First-principles data

According to r2SCAN, ordered WGe₀.₅Sn₁.₅ [No. 8] has a mass per unit volume of 11.95 g cm⁻³, a mean NN distance of 2.787 angstrom, an a-axis lattice constant of 9.585 angstrom, a b of 3.514 angstrom, a c of 7.063 angstrom and a conventional unit cell angle β of 111.5 °.

At the HSE06 level, CuAl₈ [No. 139] shows a compression modulus of 88 GPa.